DFT results

crystal of MoS₂ with niobium doping of 10^19.9 per cm³, thermally annealed at 425 °C following 900 °C growth at anion share 0.4 under hydrogen at 10^−3.5 bar by HSE06 defect energies in mass action (remark: hydrogen from H2 or its compound with the anion, whichever gives it the lower chemical potential) -> log10 of the holes per cm³ 18.88, log10 of the solubility per cm³ 20.35, supersaturation -0.289 eV
SnSe containing 10^19.45 Na atoms/cm³, grown at 550 °C and anion richness 1 (0 = anion-poor, 1 = anion-rich) by our DFT code (r²SCAN) -> log10 of the holes per cm³ 20.14, log10 of the compensating charge per cm³ 14.52, supersaturation -0.262 eV
GaSe grown at 750 °C and anion share 1 with Cd and Te doping concentrations of 10^17.3 and 10^19.5 cm⁻³ by VASP (PBEsol with hybrid band edges) -> log10 of the holes per cm³ 16.38, log10 of the compensating charge per cm³ 16.57, supersaturation -0.0136 eV
hexagonal 4H-SiC with Al at a doping level of 10^18.1 cm⁻³ (growth conditions: 1200 °C, anion share 1) by VASP (PBEsol with hybrid band edges) -> log10 of the holes per cm³ 15.95, log10 of the compensating charge per cm³ 13.65, supersaturation -0.212 eV
Ge with 50% Si, doped with 10^19.6 cm⁻³ Ga, grown at 900 °C by HSE (25% exact exchange in Si, 33% in Ge) defect energies with mass action -> log10 of the holes per cm³ 19.60, supersaturation -0.348 eV
WSe2, doped with 10^20.65 cm⁻³ Nb, grown at 1100 °C with anion share 0.65 and 10^−3 bar of hydrogen, annealed at 775 °C by VASP (PBEsol with hybrid band edges) -> log10 of the holes per cm³ 20.65, acceptor level 0.139 eV, log10 of the solubility per cm³ 20.86, supersaturation -0.140 eV
crystal of BAs with beryllium doping of 10^19.2 per cm³, thermally annealed at 575 °C following 825 °C growth at anion share 1 under hydrogen at 10^0 bar by VASP (PBEsol) -> log10 of the holes per cm³ 19.20, acceptor level 0.0454 eV, supersaturation -0.231 eV
WS2, doped with 10^18 cm⁻³ Nb, grown at 1100 °C with anion share 0.5 by our DFT code (r²SCAN) -> log10 of the holes per cm³ 17.55, acceptor level 0.110 eV, log10 of the solubility per cm³ 20.70, supersaturation -1.32 eV
GaSb–AlSb alloy (40% AlSb) doped with Be to 10^19.91 cm⁻³, grown at 700 °C, anion share 1 and a hydrogen partial pressure of 10^−3 bar, with a post-growth anneal at 350 °C by our DFT code (r²SCAN) -> log10 of the holes per cm³ 19.91, acceptor level 0.0177 eV, log10 of the solubility per cm³ 20.50, supersaturation -0.325 eV
GaSb containing 10^19 Cd atoms/cm³, grown at 525 °C and anion richness 0.91 (0 = anion-poor, 1 = anion-rich) by VASP (PBEsol) -> log10 of the holes per cm³ 19.08, acceptor level 0.0115 eV, log10 of the compensating charge per cm³ 12.77, log10 of the solubility per cm³ 20.33, supersaturation -0.497 eV
GeSi grown at 900 °C with 10% Si and Ga doping of 10^20.3 cm⁻³ by our DFT code (r²SCAN) -> log10 of the holes per cm³ 20.30, acceptor level 0.0116 eV, log10 of the solubility per cm³ 20.92
GaSb, doped with 10^18.7 cm⁻³ Zn, grown at 700 °C with anion share 0.6 and 10^−1 bar of hydrogen, annealed at 400 °C by VASP (PBEsol) -> log10 of the holes per cm³ 19.50, acceptor level 0.0105 eV, log10 of the compensating charge per cm³ 14.83, supersaturation -0.846 eV
hexagonal 4H-SiC with Ga at a doping level of 10^18.3 cm⁻³ (growth conditions: 2200 °C, anion share 1) by our DFT code (r²SCAN) -> log10 of the holes per cm³ 17.50
GaAs, doped with 10^19.25 cm⁻³ Zn, grown at 1000 °C with anion share 0.65 by VASP (PBEsol with hybrid band edges) -> log10 of the holes per cm³ 19.25, acceptor level 0.0223 eV, log10 of the solubility per cm³ 20.52, supersaturation -0.601 eV
Na-doped (10^18.2 cm⁻³) SnSe alloyed with 35% SnS and grown at 700 °C with an anion share of 1 by our DFT code (r²SCAN) -> log10 of the holes per cm³ 20.40, log10 of the solubility per cm³ 20.69, supersaturation -0.598 eV
ZnTe containing 10^18.3 Li atoms/cm³, grown at 1000 °C and anion richness 0.95 (0 = anion-poor, 1 = anion-rich) by HSE (33% exact exchange) defect energies with mass action -> log10 of the holes per cm³ 18.33, supersaturation -0.714 eV
CdTe containing 10^16.7 Li atoms/cm³, grown at 420 °C and anion richness 0.6 (0 = anion-poor, 1 = anion-rich) by our DFT code (r²SCAN) -> log10 of the holes per cm³ 16.69, acceptor level 0.0498 eV, log10 of the compensating charge per cm³ 12.95, log10 of the solubility per cm³ 19.93, supersaturation -0.609 eV
crystal of GaP with beryllium doping of 10^17.7 per cm³, thermally annealed at 550 °C following 850 °C growth at anion share 0.45 under hydrogen at 10^−1 bar by HSE (33% exact exchange) defect energies in mass action -> log10 of the holes per cm³ 17.64, log10 of the compensating charge per cm³ 12.43
GaSb with 40% AlSb, doped with 10^19.33 cm⁻³ Ge, grown at 700 °C with anion share 0 and 10^−3 bar of hydrogen, annealed at 350 °C by VASP (PBEsol with hybrid band edges) -> log10 of the holes per cm³ 19.32, acceptor level 0.0187 eV, log10 of the compensating charge per cm³ 17.31, supersaturation -0.307 eV
MoS₂–WS₂ alloy (10% WS₂) doped with Ta to 10^20.7 cm⁻³, grown at 1100 °C, anion share 0.75 and a hydrogen partial pressure of 10^−2 bar, with a post-growth anneal at 500 °C by VASP (PBEsol with hybrid band edges) (remark: hydrogen from H2 or its compound with the anion, whichever gives it the lower chemical potential) -> log10 of the holes per cm³ 20.70, acceptor level 0.192 eV, log10 of the solubility per cm³ 20.59, supersaturation 0.0781 eV
SnS containing 10^20 Na atoms/cm³, grown at 700 °C and anion richness 1 (0 = anion-poor, 1 = anion-rich) by HSE (33% exact exchange) defect energies in mass action -> log10 of the holes per cm³ 20.05, log10 of the solubility per cm³ 20.22, supersaturation -0.0932 eV
Be-doped (10^19.28 cm⁻³) GaAs alloyed with 6% GaSb and grown at 590 °C with an anion share of 0.7 by HSE (33% exact exchange) defect energies in mass action -> log10 of the holes per cm³ 19.28, log10 of the compensating charge per cm³ 15.29, supersaturation 0.00657 eV
CuI, doped with 10^17 cm⁻³ Na, grown at 200 °C with anion share 0.77 by VASP (PBEsol with hybrid band edges) -> log10 of the holes per cm³ 18.66, acceptor level 0.150 eV, log10 of the solubility per cm³ 15.68, supersaturation 0.124 eV
Cd-doped (10^16.7 cm⁻³) InSe alloyed with 40% GaSe and grown at 650 °C with an anion share of 0.89 by VASP (PBEsol with hybrid band edges) (remark: an upper limit) -> log10 of the holes per cm³ 0.0000